First-principles data

Crystal  Space group  System  Functional  Remark  Result
ordered Hf₀.₅Ti₀.₅I₄  P2, No. 3  -  PBE+D3(BJ)  -  volume 38.1 Å^3/atom
CoIr  R3̄m, No. 166  in the CoFe lattice  PBE  doubtful  net spin moment 0.39 Bohr magnetons per atom
CaZnO₂  P3m1, No. 156  -  r²SCAN+rVV10  -  volume 14.4 Å^3/atom
ZrSi₅N₈  Pm, No. 6  -  PET-OMAD-S (machine-learned potential)  -  volume 11.5 Å^3/atom